{"compound": "InBN2", "space_group": "R3m", "method": "GGA-PBE", "hole mass (harmonic mean over directions) [m_e]": 0.307}